DFT results

Calculations on Ti2RuAl in P4/mmm with r²SCAN yield a density of 6.14 g/cm³, an energy above competing phases of 92 meV/atom, a cohesive energy of 5.36 eV/atom and a states at Fermi level of 0.69 per eV per atom.

With r²SCAN, we obtain for the (001) surface of WSi in P4/nmm an adsorption energy of O by r2SCAN of -0.42 eV, an adsorption energy of C by r2SCAN of 1.55 eV and an adsorption energy of C less that of O by r2SCAN of 1.969 eV.

With r²SCAN, we obtain for α-KLuW2O8 a density of 7.62 g/cm³, an energy above competing phases of -43 meV/atom and a cohesive energy of 6.39 eV/atom.

With r²SCAN+rVV10, we obtain for the (21-31) surface of YCu2Ga3 in P6/mmm a surface energy of 1.38 J/m2.

Calculations on CuHg2GaSe4 in I-42m, tetragonal with r²SCAN+rVV10 yield a formation energy of -0.38 eV/atom.

With r²SCAN, we obtain for the (001) surface plane of tau1-Fe3Al3Si2 a surface energy of 1.68 J/m2.

With r²SCANh, we obtain for Ba2Fe2OS2F2 in I4/mmm a largest atomic moment of 3.34 μB, a magnetisation of 0.00 T and a lead of parallel spins over the best other order of -39 meV per magnetic atom.

With r²SCANh, we obtain for NaAg7Ga8O16 in C2/m, monoclinic a calculated band gap of 2.05 eV.

Calculations on the (101) surface of LiZnPS4 in I-4 with r²SCAN+rVV10 yield a surface energy of 0.44 J/m2.

Calculations on the (131) surface plane of W3Al2GeSi3 in C2, monoclinic with r²SCAN yield a surface energy of 2.12 J/m2.

With r²SCAN, we obtain for Ca4Fe2O7 in Cmce, orthorhombic a formation energy of -2.63 eV/atom.

With HSE06, we obtain for Mg2ZnO3 in Cmc21, orthorhombic a calculated least direct gap of 4.29 eV, a density of 3.78 g/cm³ and an energy above competing phases of 57 meV/atom.

With r²SCAN+rVV10, we obtain for VSe5 in C2/m an exfoliation energy of 20.4 meV/Å² and an exfoliation energy without the dispersion term of 2.94 meV/Å².

With GGA-PBEsol, we obtain for Mg31Ru32SbP32 in Cm, monoclinic a net magnetic moment of 0.00 μB/atom.

With the study of a defect (r²SCAN+rVV10, against HSE06's band edges), we obtain for a copper interstitial defect (Cu_i) in HgCdTeS in R3m, rhombohedral a defect's formation energy in mid-gap, under the growth that favours it of 0.61 eV and an interstitial's formation energy in mid-gap, from its element of 0.61 eV.

With r²SCAN, we obtain for CaZn3O4 in Pm-3m, cubic a bulk modulus of 164 GPa.

With r²SCAN, we obtain for the (10-12) surface of MnCuGa in P63/mmc a work function of 4.43 eV.

With r²SCAN, we obtain for the (30-31) surface plane of SrPd5 in P6/mmm, hexagonal a surface energy of 1.37 J/m2.

With r²SCAN0, we obtain for Hf7Sn8TcF48 in Fm-3m, cubic (remark: the magnetic order is undecided) a largest atomic moment of 1.80 μB and a magnetisation of 0.03 T.

Calculations on TiTa3Nb3 in P21/m, monoclinic with r²SCAN (remark: 60% if the elements aren't told apart) yield a share of the equilibrium shape on its main form of face of 22.3 %.

Calculations on Ba8Sr8HfTi15O48 in I4mm with r²SCANh yield a volume of 12.4 Å³/atom.

Calculations on the (101) surface plane of NbNiAs in Pnma, orthorhombic (no spin) with r²SCAN+rVV10 yield a work function of 4.77 eV.

Calculations on the (010) surface plane of P2S7 in P21/c, monoclinic with RPBE yield an adsorption energy of H by RPBE of 0.83 eV.

Calculations on the (001) surface of PrNb2Ir2 in I4/mmm with r²SCAN yield a surface energy of 1.69 J/m2.